Computed values

| Crystal | Symmetry | System | Functional | Remark | Result |
|---|---|---|---|---|---|
| Sb2TeSe2 | R3m | - | r2SCAN with spin-orbit coupling | - | valence-band-edge spin splitting calculated with r²SCAN 158 meV; linear spin-splitting coefficient at the valence band maximum (r2SCAN) 1.68 eV Å; relative weight of the Rashba component in the r2SCAN valence-band-edge spin texture 100 %; fraction of the valence-band-edge spin texture along a single axis (r2SCAN) 50 %; r²SCAN-calculated overall uniaxial share of spin polarisation at the valence band edge 50 % |
| MnPt4Zn3 | P4/mmm, #123 | elements: metals | DFT-r2SCAN | - | ΔE for the lowest-energy site swap of two unlike atoms -0.03 eV |
| I6Li2Tc | R-3, #148 | - | r2SCAN+rVV10 | - | E_f -0.75 eV per atom |
| HfTiO4 (hafnium titanate) | P-1, #2 | O_i defect | the study of a defect (r2SCAN, against HSE06's band edges) | - | ΔH_f of the defect at E_F = E_VBM + E_g/2 in its most favorable growth limit 2.29 eV; midgap interstitial formation energy E_form relative to the elemental phase 1.19 eV |
| Zr2C (dizirconium carbide) | R-3m, #166 | - | DFT-r2SCAN | - | total magnetic moment per atom 0.00 Bohr magnetons per atom |
| MoNbO6Sr2(111) slab | C2/m, #12 | - | r2SCAN+rVV10 | - | WF 3.19 eV |
| CaCo2Si2(103) slab | I4/mmm, #139 | NSP calculation | r2SCAN+rVV10 | - | WF 3.92 eV |
| half-Heusler BiPdSc(100) slab | F-43m, #216 | - | DFT-r2SCAN | on (100), S next to Pd and Sc, H to Pd, at a higher saddle than the lowest, with the bond at 1.78 Å | r2SCAN TS energy for H2S dissociation relative to the gas-phase molecule and clean surface -0.515 eV |
| NTaZr | P4/nmm, #129 | - | r2SCAN+rVV10 | - | elongation of the equilibrium morphology 1; flatness of the Wulff construction 1.11; percentage area of the main crystallographic form in the equilibrium habit 36 %; weighted surface energy of the Wulff shape 2.394 J m-2; formation energy of a 5 nm nanoparticle -1.032 eV per atom; equilibrium morphology sphericity 0.88 |
| Mg3RhSn(132) slab | Cmcm, #63 | - | DFT-r2SCAN | - | surface energy σ 1.01 J m-2 |
| NSiZr3(130) slab | Cmcm, #63 | - | r2SCAN+rVV10 | - | surface energy σ 1.96 J m-2 |
| BiFPbS2 | P4/nmm, #129 | - | r2SCAN+rVV10 | - | mean atomic volume 22.5 Å³ per atom |
| Fe3GaSi2(10-10) slab | P6/mmm, #191 | - | DFT-r2SCAN | on the FeGa side of (10−10), next to Fe and Ga | r²SCAN co-adsorption energy of adjacent H2 fragments -0.57 eV |
| AuO6Sc3 | P-1, #2 | - | DFT-r2SCAN | - | total magnetic moment per atom 0.00 Bohr magnetons per atom |
| Mg2CdZnS4 | I-42m | - | DFT-HSE06 | - | E_f -1.22 eV per atom |
| Ag2InGaO4 | P2/m | - | r2SCAN+rVV10 | - | total magnetic moment per atom 0.00 Bohr magnetons per atom |